{"compound": "Li4NH", "space_group": "I41/a", "method": "PET-MAD-S 1.6 (machine-learned potential)", "energy of formation [eV per atom]": -0.46}